When Ti on Al's site at the inversion domain boundary of the type IDB* on (10-10) in AlN (space group P63mc) (charge +1) is calculated with PBEsol on r2SCAN geometries (remark: not checked against measurements), the ΔE_seg (site adjacent to the fault plane, nearest position, negative = segregation favored) is -0.041 eV and the segregation energy at the lowest-energy site near the fault (negative = bound) is -0.073 eV.
We ran HISS on a hafnium dopant on a silicon site neighboring an oxygen monovacancy in low quartz (SiO2) (N↑ − N↓ equivalent to 0 μB at q = 0 and 1 μB at q = -1) (remark: the same atoms are lower as another defect; from an extrapolated curve; such barriers missed their lab check, and real ones can be far lower) and found that its classical activation energy for electron capture at charge 0, from the CC diagram is 0.00 eV.
We ran PBEsol on r2SCAN geometries on Mo substituted at the Ta position in non-crystalline TaN (mean of the per-site values) (remark: not checked against measurements; a learned potential made the glass; some hops don't start from their lowest state; some hops differ from the host atom's; sites were chosen for an easy hop of the host's atom) and found that its energy gained on bringing a Ta vacancy from far away to a neighbouring site is -0.25 eV.
When an O atom (bonded to 1 In and 2 Ga; to 2 In and 2 Ga without the defect; 3.69 Å from the defect) at an O vacancy (charge 0; the missing O was bonded to 2 In and 1 Ga; nearest metals In at 1.7 Å, In at 1.8 Å, Ga at 2.4 Å, In at 3.0 Å and Ga at 3.4 Å) in amorphous mixed oxide of indium, gallium and zinc in the atomic proportions 3:2:1 is calculated with r2SCAN (remark: such values missed their lab check; a learned potential made the glass), the C_Q(¹⁷O) is 4.68 MHz and the quadrupolar asymmetry is 0.31.
When a Zn atom (neighbours O at 1.84, 1.93, 1.97 and 2.12 Å; nearest metal In at 2.85 Å; 3.42 Å from the defect) at interstitial H (charge +1; as a hydroxyl; nearest metals In at 2.5 Å, In at 2.7 Å, In at 2.8 Å, Zn at 2.8 Å and In at 2.9 Å) in amorphous mixed oxide of indium, gallium and zinc in the atomic proportions 2:1:2 is calculated with r2SCAN (remark: such values missed their lab check; a learned potential made the glass; includes a lasting rearrangement of the glass; the sign means little, as η is near 1), the zinc-67 quadrupolar coupling C_Q is 27.4 MHz and the quadrupolar asymmetry is 0.94.
We ran HSE06 on r2SCAN geometries on ZrO2 (space group P42/nmc) (tetragonal structure, in shear on (011) along [100], other stresses relaxed) (remark: the same calculation in r2SCAN missed its lab check) and found that its τ_ideal (est. at r2SCAN γ_peak) is 1.06 GPa.
We ran r2SCAN on an isolated 0.8 nm thick (0001) slab of MoP (space group P-6m2) (5-atomic-layer slab with two Mo-terminated surfaces) (remark: magnetic here, unlike the bulk, perhaps spuriously; functionals differ widely on its moments) and found that its N(EF) is 0.692 states/(eV atom).
We ran r2SCAN on an As DB (AsGaIn back-bonded) near Al2O3/In0.5Ga0.5As(001) with As termination (1.3 Å into the In0.5Ga0.5As from interface 1, the upper As-terminated (001) face of In0.5Ga0.5As against Al2O3, total charge +1, reaction: As-H + H on an anion → bare As + H2) (remark: one path at one site in one model; the reactants have a lower arrangement; a lower spin state wasn't relaxed; not checked against measurements) and found that its ΔE‡ (forward) is 0.75 eV and its energy of reaction (final minus initial state) is -0.52 eV.
When polar orthorhombic (space group No. 29) Hf0.5Zr0.5O2 co-substituted with Al (3.12% of cation sites) and Ga (3.12% of cation sites) plus compensating O-site vacancies (1.56% of O sites) (stress-free, single Hf15Zr15AlGaO63 special quasirandom structure, collective polarization reversal through the nonpolar tetragonal intermediate) is calculated with PBEsol (remark: not checked against measurements; the tetragonal structure is distorted), the activation barrier for ferroelectric switching is 45.0 meV per formula unit, the ΔE between final and initial polarization states, E_final − E_initial, with dopants kept on their original sites is 32.9 meV per formula unit and the spontaneous polarisation along c, taken as half the switched charge is 45.6 μC/cm2.
We ran ωB97M-V/SMD//B3LYP-D4 with no outer waters and a literature proton hydration energy on the formation of [SbCl3(H2O)] and H2O from [SbCl2(OH)(H2O)], Cl⁻ and H⁺ in aqueous solution (remark: not checked against measurements, and ωB97M-V/SMD's mean absolute error on binding constants is 8.1 log units) and found that its log K at 25 °C is 4.2 and its standard free energy of reaction (ΔG°_r, 25 °C) is -24.2 kJ/mol.
We ran r2SCAN+rVV10 on SiMe2(NMe2)2 adsorbed on fluorinated monoclinic HfO2(-111), with 18.3 F per nm² (molecular adsorption, coverage 0.76 nm⁻²) (remark: the surface is metastable, as it has a lower form; a bond of the surface opens) and found that its shortest N_ads–Hf_surf bond distance is 2.34 Å, its largest-magnitude change in Si-N bond length on adsorption (signed) is 0.081 Å, its largest-magnitude change in C-N bond length on adsorption (signed) is 0.050 Å and its largest-magnitude change in Si-C bond length on adsorption (signed) is -0.023 Å.
We ran PBEsol on silicon-doped wurtzite Al0.67Sc0.33N (12.5% of the cation sites) with 4.17% compensating cation vacancies (zero external stress, random alloy modelled by one Al24Sc16Si6N48 SQS) (remark: not checked against measurements) and found that its a is 3.249 Å and its c is 4.974 Å.
When iron in an interstitial position in beta-Si3N4 (orientation-averaged, defect charge +1, spin moment 3 μB, concentration 1·10²⁰ cm⁻³, neglecting scattering by free electrons and holes) is calculated with HSE06 (partly with r2SCAN force constants) + T-matrix and Boltzmann transport (remark: the same calculation in r2SCAN missed its lab check on dopants that give free carriers; the defect's scattering is probably a little low; leaves out scattering by the defect's spin or reorientation; this method makes the pure crystal's conductivity far too high; a defect's relative effect may be much too large), the lattice thermal conductivity suppression (1 − κL/κL,0) at 300 K is 29 %.
When MoCl4 on Cl-precovered Mo(110) (8.0 Cl/nm²) (slab area 1.12 × 10⁻¹⁴ cm² per cell) is calculated with optB88-vdW//rev-vdW-DF2 (remark: the same calculation in rev-vdW-DF2 missed its lab check on clean surfaces; the layer rearranges into a higher form than its reference, and a lower one may exist; an adsorbed state may be short-lived; it may split as it lands), the E_ads − E_ads(clean surface), positive if weaker is 5.15 eV.
We ran RPBE//rev-vdW-DF2 on CH3C(C)C(C)(CH3)O_ads on ruthenium (0001) (remark: the same calculation in rev-vdW-DF2 missed its lab check) and found that its E_f [CH4(g)/H2O(g)/H2(g) reference] is 7.58 eV.
When dissociation of adsorbed SiI2CH3 into SiICH3* and I* on Si-terminated TaSi2(10-12) is calculated with harmonic transition-state theory on RPBE//rev-vdW-DF2, the decadic logarithm of the forward rate coefficient in s⁻¹ at 200 °C is 11.3, the decadic logarithm of the forward rate coefficient in s⁻¹ at 300 °C is 11.6 and the decadic logarithm of the forward rate coefficient in s⁻¹ at 400 °C is 11.8.
We ran unimolecular rate theory on ωB97M-V//PBE0-D3(BJ) on gaseous SiF2 (N2 bath gas at 100 Pa, reactant at 10 Pa) (remark: this method missed its lab check on main-group rates) and found that its log10 of the upper limit to the total single-step unimolecular decomposition rate in s⁻¹ at 100 °C is -80.0, its log10 of the upper limit to the total single-step unimolecular decomposition rate in s⁻¹ at 200 °C is -61.0, its log10 of the upper limit to the total single-step unimolecular decomposition rate in s⁻¹ at 300 °C is -48.6 and its log10 of the upper limit to the total single-step unimolecular decomposition rate in s⁻¹ at 400 °C is -40.0.
We ran transition-state theory on HSE06-D3(BJ)//r2SCAN+rVV10 on the reaction SiH3Cl(g) → SiH2Cl* + H* (dissociative adsorption) at two neighbouring atoms of a step's edge (bare Si and bare Si) on otherwise H-covered Si(001)-2×1 with unrebonded SB steps (4.73 nm² cell) (remark: r2SCAN+rVV10 missed its lab check on barriers; a spin crossing wasn't calculated; its electronic state is in doubt) and found that its log10 of the rate coefficient in s⁻¹ for crossing the barrier out of the adsorbed state at 800 °C is 11.7 and its log10 of the rate coefficient in s⁻¹ for crossing the barrier out of the adsorbed state at 1000 °C is 11.8.
When the reaction [C6H5S]* + HfCp(NMe2)3 → NMe2* + [C6H5S]Hf(C5H5)(NMe2)2 (HfCp(NMe2)3 = (cyclopentadienyl)tris(dimethylamido)hafnium) at a full inhibitor layer of benzenethiol (bound by PhSH → C6H5S* + ½ H2; 5.4 per nm²) on clean Cu(111) (1.48 nm² of surface per supercell) is calculated with rev-vdW-DF2//r2SCAN+rVV10 (remark: not checked against measurements; a surface atom is drawn up, over an unknown barrier), the final-state energy with products adsorbed, relative to reactants at infinite separation is 0.48 eV and the ΔE_rxn (separated reactants → separated products) is 1.98 eV.
When a silicon monovacancy in zinc-blende Si0.5Ge0.5 (space group F-43m) (an ordered alloy, charge -3, spin 1/2, about C2v symmetry, nucleus: Si with 4 Ge at 2.40 to 2.42 Å, 6.32 Å from the atom with the most spin, mean of 2 alike) is calculated with r2SCAN on HSE06 geometries (remark: the isotropic part lacks core polarization), the A_iso(²⁹Si) is -14.2 MHz and the ²⁹Si anisotropic HFCC A_aniso (A∥ = A_iso + 2A_aniso) is -2.21 MHz.
We ran r2SCAN on PBEsol geometries on a random distribution of Al on the Ti sublattice of TiN (space group Fm-3m) (6% of Ti sites, equivalent to 2.9 per 100 total lattice sites) and found that its approximate percentage of the projected density of states at EF on Ti atoms is 89 %, its approximate percentage of the projected density of states at EF on N atoms is 11 % and its approximate percentage of the projected density of states at EF on Al atoms is 0.0 %.
We ran HSE06 on r2SCAN geometries on an O atom (bonded to 2 In and 1 Zn; to 3 In and 1 Zn without the defect; 2.17 Å from the defect) at an O vacancy (charge +2; the missing O was bonded to 3 In and 1 Zn; nearest metals Zn at 2.1 Å, In at 2.4 Å, In at 2.6 Å, In at 2.7 Å and Zn at 2.8 Å) in a-In-Zn-O (cation ratio In:Zn = 1:1) (remark: such values missed their lab check; a learned potential made the glass) and found that its C_Q(¹⁷O) is 5.78 MHz.
We ran HSE06 on r2SCAN geometries on an O atom (bonded to 2 In and 2 Zn; 2.98 Å from the defect) at an O vacancy (charge +2; the missing O was bonded to 2 In, 1 Ga and 1 Zn; nearest metals In at 2.4 Å, In at 2.5 Å, Zn at 2.6 Å, Ga at 2.8 Å and Zn at 2.9 Å) in amorphous mixed oxide of indium, gallium and zinc in the atomic proportions 2:1:3 (remark: such values missed their lab check; a learned potential made the glass) and found that its C_Q(¹⁷O) is -3.22 MHz.
When CH3 adsorbed on Hf/N-terminated HfN(100) is calculated with rev-vdW-DF2 (remark: the program warned about an electronic state), the zero-point energy change on adsorption (ΔZPE) is 0.1 eV, the net QTAIM charge on the adsorbate is -0.63 e, the change in work function due to adsorption of one adsorbate per 1.03 nm² is 0.40 eV and the maximum harmonic vibrational wavenumber of the adsorbate is 2943 cm-1.